Calculated properties

RPBE//rev-vdW-DF2 predicts that H atom transfer from adsorbed CH2CCH2 to the Al-terminated NiAl(100) surface, leaving CH2CCH* has a reaction barrier measured from the adsorbed reactant of 1.12 eV and a transition-state energy relative to the gas-phase reactant of -0.92 eV.